GaInZnO<sub>4</sub> in R3m, No. 160, Fe interstitial (Fe<sub>i</sub>), ordered approximant, q = +3 defect with 5 unpaired e⁻ | PBEsol | Fe–O interatomic distance (3 closest O neighbours) 1.96 angstrom | Fe–O stretching force constant for the 3 nearest O neighbors 5.6 eV/Å² | 4th shortest Fe–O interatomic distance 2.24 angstrom | k<sub>stretch</sub>(Fe–O) for the 4th nearest O -0.8 eV/Å² | 5th shortest Fe–O interatomic distance 2.35 angstrom | k<sub>stretch</sub>(Fe–O) for the 5th nearest O -1.2 eV/Å²
interstitial nitrogen at the commensurate Ti(0001)/Al<sub>3</sub>Sc(111) interface, one solute atom per 0.87 nm², with Ti strained -1.6% and -1.6% to fit a 1:4 surface-cell match at 0° rotation | r2SCAN (remark: this method missed its lab check; an idealized interface, with no sites tried inside the Ti; a lower, rearranged form isn't counted; the conductor would break within itself first) | Rice-Wang change in cleavage work per impurity atom (negative when embrittling), impurity left on the Al<sub>3</sub>Sc side of the cleaved interface 1.01 eV | shift in the work of separation per unit interface area due to segregation, for cleavage leaving the solute on Al<sub>3</sub>Sc 0.19 J/m²
rutile TiO<sub>2</sub> supercell (8 formula units) containing 1 oxygen vacancy and 2 Al substituting for Ti, lowest arrangement found, (101) film at 0% biaxial strain, space group Cm, the ideal rutile cell's axes, single domain at 0 K and fixed strain | r²SCAN+rVV10 with PBEsol's Born charges and ε∞ (remark: this method missed its lab check; undoped rutile TiO2 comes out much too soft) | Tr(ε<sub>static</sub>)/3 42.0 | static k value in the film thickness direction 58.8 | static relative permittivity along the a axis 29.4 | static κ along the b axis 29.4 | static dielectric tensor component ε<sub>cc</sub> 67.2
a Si dangling bond (backed by three C) near the interface of SiO2 on 4H-SiC(11-20), 0.8 Å into the 4H-SiC from interface 1 | HISS (remark: one site in one model; the same calculation in HSE06 failed its lab check) | effective correlation energy U for defect charge q = 0 1.48 eV
CdS in P63mc, I2 stacking fault on (0001), under 2% compressive biaxial strain in the plane | PBEsol on r²SCAN geometries (remark: not checked against measurements) | fault energy per unit area 5.0 mJ/m²
the gas-phase reaction AsMe2Et → AsMe2 + Et | a collision-limit estimate on PBE0-D3(BJ) (remark: not checked against measurements) | log10 of an upper bound on the high-pressure rate constant in s⁻¹ at 200 °C -8.2 | log10 of an upper bound on the high-pressure rate constant in s⁻¹ at 300 °C -3.4 | log10 of an upper bound on the high-pressure rate constant in s⁻¹ at 400 °C 0.0
Si-terminated TaSi<sub>2</sub>(10-12) with an adlayer of N atoms, surface cell area 1.53 nm² | r²SCAN+rVV10//rev-vdW-DF2 (remark: not checked against measurements) | average formation energy per adsorbate with respect to N<sub>2</sub> gas, 0.7 adsorbates/nm² -1.43 eV | average formation energy per adsorbate with respect to N<sub>2</sub> gas, 2.0 adsorbates/nm² -1.38 eV
HCOO on Ru(10-15), surface cell area 1.35 nm² | rev-vdW-DF2 | electron work function at a surface coverage of 0.7 nm⁻² 4.72 eV | mean Bader charge per adsorbate at 0.7 per nm² -0.59 e | electron work function at a surface coverage of 3.0 nm⁻² 4.33 eV | mean Bader charge per adsorbate at 3.0 per nm² -0.57 e | electron work function at a surface coverage of 4.4 nm⁻² 4.17 eV | mean Bader charge per adsorbate at 4.4 per nm² -0.57 e
Ir substituting for Al at the asymmetric 52.2° grain boundary (3 -4 0)/(2 -11 10) (Σ75) in CsCl-type IrAl, lowest arrangement found, 2.98 antisite atoms per nm² | r2SCAN (remark: not checked against measurements) | total segregation energy divided by the number of antisite atoms (from substitutional sites in bulk IrAl, negative if bound) -1.97 eV
Al(111) with adsorbed SiH<sub>2</sub>Cl<sub>2</sub> and no other surface species or termination layer, 0.91 intact molecules per nm² | r²SCAN+rVV10 (remark: partly dissociated, with a bond stretched by over 18%; at best metastable, as a reacted form is lower in r2SCAN+rVV10; some Bader basins are ill defined) | q<sub>ads</sub> (Bader, net) -1.60 e
Mo(CO)2 adsorbed on Mo(110) with an O precoverage of 11.4 nm⁻², surface cell area 1.75 nm² | r²SCAN+rVV10//rev-vdW-DF2 (remark: the same calculation in rev-vdW-DF2 missed its lab check on clean surfaces; the layer has a lower arrangement that the search missed) | formation energy (reference phases: Mo(s), CH<sub>4</sub>(g), H<sub>2</sub>O(g), H<sub>2</sub>(g)) 4.31 eV
single-silanol-terminated (101) surface of α-cristobalite SiO<sub>2</sub> with a hydroxyl density of 4.9 nm⁻², etch step (*O)3SiF + NH3(g) → (*O)2SiF(NH2) + *OH (NH3 breaking the Si-O back bond), 1.63 nm² surface cell | transition-state theory on RPBE//r²SCAN+rVV10 (remark: r2SCAN+rVV10 missed its lab check on barriers; a higher saddle may lie on the way) | common logarithm of the rate in s⁻¹ per empty site for crossing the barrier from the gas at 1 Torr and 250 °C -12.4 | common logarithm of the rate in s⁻¹ per empty site for crossing the barrier from the gas at 1 Torr and 600 °C -6.6 | log10 of the rate constant in s⁻¹ for reaction from the adsorbed state at 25 °C -19.7 | log10 of the rate constant in s⁻¹ for reaction from the adsorbed state at 250 °C -6.1 | log10 of the rate constant in s⁻¹ for reaction from the adsorbed state at 600 °C 1.0
In3AlAs4 in P-43m, Zn on Al's site, an ordered alloy, in the growth that favours it most, with chemical potentials relative to the elements of -0.2 eV for Zn and -1.01 eV for Al | r²SCAN+rVV10 with HSE06 band edges (remark: not checked against measurements) | E<sub>f</sub>(q = -1, E<sub>F</sub> = E<sub>VBM</sub>) 0.68 eV | ΔH<sub>f</sub> (E<sub>F</sub> = E<sub>VBM</sub> + E<sub>g</sub>/2) 0.16 eV
MgO(111) after surface hydroxylation, with 13.1 OH/nm² in bridging positions, Mg atom (in C5H5Mg; bonded to 5 C, and to 3 O of the surface) of the adsorbed product of the step O-H* + MgCp2 → O-Mg(C5H5)* + CpH, surface coverage 1.09 nm⁻² | PBEsol ΔSCF on r²SCAN+rVV10 geometries (remark: not checked against measurements; the product may have lower forms) | core-level Mg 2p3/2 binding-energy shift (relative to Mg bonded to 10 C in gaseous MgCp2) -3.97 eV
In-Ga-Zn oxide (amorphous, 2:1:3 metal atomic ratio), O atom (neighbours In at 2.00 Å (which has 6 O), In at 2.10 Å (6 O), In at 2.10 Å (5 O); 3.4 Å from the defect) at an O vacancy (charge 0; the missing O was bonded to 2 In and 2 Zn; nearest metals Zn at 1.6 Å, In at 1.7 Å, In at 2.4 Å, Zn at 2.4 Å and Zn at 3.7 Å) | LAK ΔSCF on r²SCAN geometries (remark: not checked against measurements; a learned potential made the glass) | ΔBE(O 1s) relative to the O mean in the defect-free film -0.59 eV
4H-SiC, complex formed by a F-for-C substitution and a missing Si atom (F<sub>C</sub>–v<sub>Si</sub>), at the h site of Si and the k site of C, spin moment 1 μB in charge state +2 and 2 μB in charge state +1 | HSE06 (remark: may be a broken-symmetry spin state) | (2+/1+) level relative to the valence band maximum 0.75 eV | (2+/1+) level's depth below the conduction band minimum 2.40 eV